{"compound": "GaO (gallium monoxide)", "space_group": "Imm2", "method": "self-consistent phonons (a learned potential corrected by r²SCAN+rVV10, on DFT's structure as the potential relaxed it when warm)", "SCPH phonon free energy at 600 K using a machine-learned potential corrected to r2SCAN [meV per atom]": -56.6, "equilibrium volume at 600 K (SCPH, r2SCAN-corrected MLIP) [Å3/atom]": 15.21, "degree of anharmonicity at 600 K (SCPH, machine-learned potential corrected to r2SCAN+rVV10)": 0.284}